Computed values

An In atom (bonded to 5 O; 2.69 Å from the defect) at interstitial H (charge -1; as a hydroxyl; nearest metals In at 2.7 Å, In at 2.7 Å, In at 2.7 Å, Ga at 2.8 Å and In at 3.2 Å) in amorphous oxide of In and Ga in the atomic ratio 3:1 was studied in HSE06 on r²SCAN geometries (remark: such values missed their lab check, which had only other elements; a learned potential made the glass; metals trap two of the electrons, and in HSE06 such forms are almost never as stable as charge +1; includes a lasting rearrangement of the glass), where its ¹¹⁵In quadrupolar coupling constant C_Q equals 235 MHz. Within TASK, interstitial hydrogen near the SiO2/Si(110) heterointerface (1.5 Å into Si from interface 1, 2 Si bonds at q = +1, 1 Si bonds at q = -1) (remark: one site in one model; its depth differs with its charge; the same calculation in HSE06 missed its lab check) is found to have an effective U for charge state 0 of -0.62 eV. SrRu2Ge2 (space group I4/mmm, No. 139) was studied in r²SCAN, where its lattice parameter a equals 4.318 Å and its c-axis length equals 10.336 Å. Within r²SCAN ΔSCF, the nearest metal to an H on metal at interstitial H (charge -1) in glassy In2O3 (remark: not checked against measurements; a learned potential made the glass; some sites include a lasting rearrangement of the glass; most sites probably have a lower form) is found to have a 1-sigma scatter of the In 3d core-electron binding energy shift (ΔCEBE) across 16 sites where the atom concerned is indium of 0.19 eV. aqueous H⁺ dissociation ([WO(O2)(OH)2(H2O)2] = [WO2(O2)(OH)]⁻ + 2 H2O + H⁺) (ligand, in any protonation state: peroxide) was studied in DLPNO-CCSD(T)/CBS//B3LYP-D4 plus ωB97M-V/SMD solvation with no outer waters and a literature proton hydration energy (remark: the same calculation in ωB97M-V/SMD missed its lab check; the method's mean absolute error on like measurements is 4.4 log units), where its −log₁₀ Ka (T = 25 °C) equals -1.9. gaseous O3⁺ (doublet, much stretched, cation of: ozone) was studied in ωB97X-D3(BJ) (remark: DFT may falsely share the charge between the ion's pieces), where its ZPE correction equals 0.148 eV. Within r²SCAN+rVV10//rev-vdW-DF2, the reaction 3 Ir(Me-amd)(CO)2(g) + 5 SiH4(g) → Ir3Si5(s) + 3 CH3CHNCH3(g) + 3 HCN(g) + 6 CO(g) + 23/2 H2(g) (Me-amd: N,N'-dimethylacetamidinate) (remark: this method missed its lab check, putting depositions too far uphill) is found to have an electronic energy of reaction of 3.73 eV, a reaction Gibbs energy at 200 °C with all gaseous species at partial pressures of 1 bar of -6.93 eV, a reaction Gibbs energy at 300 °C with all gaseous species at partial pressures of 1 bar of -8.86 eV and a reaction Gibbs energy at 400 °C with all gaseous species at partial pressures of 1 bar of -10.80 eV. Within r²SCAN, Mg-substituted polar orthorhombic HfO2 with Mg on 3.12% of cation sites and 1.56% of the O sites vacant to compensate it ((111) film, -1% biaxial strain, Hf31MgO63 SQS cell, homogeneous polarization switching with polar and spacer layers interchanged) (remark: the same calculation in r2SCAN+rVV10 missed its lab check; another path to the same state is lower; real films switch at far lower fields) is found to have an Ec (intrinsic, max. path slope, forward) of 12.9 MV/cm and a backward intrinsic coercive field (maximum-slope estimate from the switching path) of 9.2 MV/cm. Within LAK on r²SCAN geometries, a Zn atom (bonded to 4 O; 2.55 Å from the defect) at interstitial H (charge +1; as a hydroxyl; nearest metals Ga at 2.4 Å, Zn at 2.6 Å, Ga at 2.6 Å, In at 2.7 Å and In at 2.7 Å) in InGaZnO4 quenched into the amorphous state at 270 K ps⁻¹ (remark: such values missed their lab check; a learned potential made the glass) is found to have a ⁶⁷Zn C_Q of 34.7 MHz. Within PBEsol ΔSCF on r²SCAN+rVV10 geometries, a surface Si atom (bonded to 4 Ni and Si, and to O of the adsorbate; level with the adsorbate-free surface's top heavy atom) beside intact adsorbed EtCOOH on bare NiSi(010), in the setting Pnma, whose b is the shortest axis (coverage 0.89 per nm²) (remark: its lab check passed, but had no case like this; the thin slab distorts; the surface is metastable, as it has a lower form; at best metastable, as a reacted form is lower; a bond of the surface opens) is found to have a Si 2p3/2 binding energy (referenced to the Fermi level, calibrated to one measured line) of 99.87 eV and a Si 2p3/2 chemical shift referenced to the substrate's own Si 2p3/2 line of 0.11 eV. WCl5 adsorbed on a free monolayer of h-BN (coverage 0.74 per nm², intact) was studied in r²SCAN+rVV10, where its energy cost of deforming the surface to its adsorbed geometry equals 0.01 eV, its adsorbate deformation energy equals 0.11 eV, its adsorbate-slab interaction energy, excluding deformation energies equals -0.57 eV, its non-local van der Waals contribution to the adsorption energy equals -0.37 eV, its zero-point vibrational energy difference upon adsorption equals 0.02 eV and its ω_max of the adsorbate (harmonic) equals 445 1/cm. the asymmetric 22.6° grain boundary (13 -11 3)/(7 13 -9) (Σ13) in bcc Mo was studied in r²SCAN, where its distance from the center of the largest interstitial hole to the nearest nucleus equals 2.13 Å. Within HSE06+rVV10 on r²SCAN+rVV10 geometries, one Au atom on suspended single-layer 1H-WSe2 with a vacancy cluster of one W plus three nearest-neighbour Se atoms, cut from the top face (remark: not checked against measurements; leaving the opening costs more) is found to have an Eb(top→bottom) through the sheet, referenced to the landing site of 0.25 eV, an Ea for penetration of the sheet from below, from the landing site of 0.08 eV and an Eb for penetration through the sheet, from the most stable site of 0.38 eV. The band of the bend of OH bonded to two Al (the 3rd highest in wavenumber of 6 such; one mode per cell) on amorphous Al2O3 surface with 7.2 OH groups per nm² (slab model with a cell area of 1.1 nm²) was studied in r²SCAN+rVV10 (remark: such values missed their lab check in r2SCAN+rVV10; one small patch, and a learned potential made the glass), where its ω_harm equals 992 1/cm and its harmonic wavenumber ν̃ of the deuterated analogue (D instead of H) equals 750 1/cm. Within ωB97X-D3(BJ), gaseous CoCl2(NMe3)⁻ (triplet, anion of: dichloro(trimethylamine)cobalt) is found to have a Hirshfeld charge q(Co) of -0.06 e, a Hirshfeld partial charge on each chlorine atom of -0.46 e, a Hirshfeld charge on the trimethylamine ligand of -0.02 e, a Hirshfeld spin population ρ_spin(Co) of 1.92, a Hirshfeld spin population ρ_spin of each Cl of 0.03 and a Hirshfeld spin population on the trimethylamine ligand of 0.02. gaseous MnCl(CO)5 (name: pentacarbonylchloromanganese) was studied in PBE0-D3(BJ)//ωB97X-D3(BJ) (remark: not checked against measurements; the double hybrid and the other functionals disagree), where its IP_vert equals 8.77 eV and its vertical electron affinity equals 0.61 eV. Within HSE06, an interstitial carbon atom in α-quartz silica (most stable geometry for each charge state) (remark: not checked against measurements) is found to have a hydrostatic strain-induced shift in formation energy for charge state q = 0 at ΔV/V = -1.5% of 60 meV, a hydrostatic strain-induced shift in formation energy for charge state q = 0 at ΔV/V = +1.5% of -55 meV, a change in defect formation energy at -2% biaxial strain in the (001) plane for charge state 0 of 158 meV, a change in defect formation energy at +2% biaxial strain in the (001) plane for charge state 0 of -133 meV, an E_form(ε = -1%) − E_form(ε = 0), uniaxial σ ∥ [100], q = 0, lowest-energy orientation of 17 meV and an E_form(ε = +1%) − E_form(ε = 0), uniaxial σ ∥ [100], q = 0, lowest-energy orientation of -62 meV. Within ωB97M-V//ωB97X-D3(BJ), gaseous CrI3 (name: chromium triiodide) is found to have an iodine 5p content of the orbital containing the added electron in the relaxed negative ion of 50 %, a chromium 3d content of the orbital containing the added electron in the relaxed negative ion of 47 % and an RMS orbital radius of the additional electron in the relaxed negative ion of 2.1 Å. Within r²SCAN, a vacant Si site on the Si-terminated (211) facet of Ta2Si (structure type CuAl2) (unreconstructed) (remark: this method missed its lab check on pure metals' adatoms; its lowest form is Ta vacancy plus Ta on Si's site; may include the magnetism of the slab's underside; another, rearranged cut of this plane is lower; this ideal face wouldn't be stable in equilibrium) is found to have a hopping barrier along [-111] of 2.63 eV, a Q∥ (E_f + Em) for diffusion parallel to [-111], stoichiometric crystal at 300 °C of 3.86 eV and an energy barrier for migration parallel to [-111] from the lowest metastable minimum on the path of 2.10 eV. tetragonal-phase (P4mm) PbTiO3(001) with SrO-terminated SrRuO3(001) top and bottom contacts shorted together (13 cation planes thick, ending in TiO2, cubic perovskite SrRuO3 strained to fit the film, abrupt single-domain model, polarity named as it started, planes counted from the interface that the polarization points away from) was studied in r²SCAN+rVV10 (remark: not checked against measurements; the film lost most of its polarization as it relaxed), where its average cation Bader charge in cation layer 13 equals 2.31 e. wurtzite GaN co-doped with Ca (16.7% of cation sites) and Si (16.7% of cation sites) (cell and ions relaxed to zero stress, single Ga32Ca8Si8N48 SQS cell) was studied in HSE06 (remark: not checked against measurements; functionals disagree widely), where its piezoelectric coupling coefficient kt^2 equals 0.9 %. Within r²SCAN+rVV10, a zero-bias (short-circuit) wurtzite AlN(0001) capacitor with two SrO-terminated SrNbO3(001) contacts (8 cation planes thick, cubic perovskite SrNbO3 strained to fit the film, abrupt single-domain model, planes counted from the interface that the polarization points away from) (remark: not checked against measurements; the electrode is strained by up to 5.7%; an electrode reconstructed) is found to have an average cation Bader charge in cation layer 7 of 2.39 e and an average cation Bader charge in cation layer 8 of 2.25 e. Within r²SCAN+rVV10, a substrate-free HfO2 film 6 cation layers thick, cut parallel to the (100) plane of the monoclinic P21/c crystal (27 Å² surface cell, 1 × (one O swapped for 2 F) on each of the top and bottom faces) (remark: not checked against measurements; the k-mesh can miss a band edge) is found to have an E_vac − E_VBM averaged over both surfaces of 9.14 eV, an average electron affinity (EA) of the top and bottom surfaces of 4.42 eV and a calculated bandgap (counting any surface states) of 4.73 eV. An O atom (bonded to 1 In and 2 Zn; 2.63 Å from the defect) at an O vacancy holding one H (charge -1; as H on metal; the missing O was bonded to 2 In and 1 Zn; nearest metals In at 1.6 Å, In at 1.8 Å, Zn at 2.3 Å, In at 3.2 Å and In at 3.3 Å) in amorphous oxide of In and Zn in the atomic ratio 1:1 was studied in LAK on r²SCAN geometries (remark: such values missed their lab check; a learned potential made the glass; the structure isn't a minimum in HSE06; it may ionize in a larger cell; metals trap two of the electrons, and in HSE06 such forms are almost never as stable as charge +1), where its C_Q (e²qQ/h) of ¹⁷O equals 3.43 MHz.